DFT results

- O(2×1)/Mo(110) with threefold-hollow adsorption at θ_O = 0.5, surface Mo atom (bonded to O and 10 Mo, and to As of the adsorbate; 1.1 Å below the adsorbate-free surface's top heavy atom) beside intact adsorbed AsH3, coverage 0.89 per nm²: RPBE ΔSCF on r²SCAN+rVV10 geometries (remark: its lab check passed, but had no case like this; at best metastable, as a reacted form is lower) Mo 3d5/2 BE (vs. EF, one-point calibration to experiment) 227.93 eV, Mo 3d5/2 binding energy shift relative to the substrate peak 0.04 eV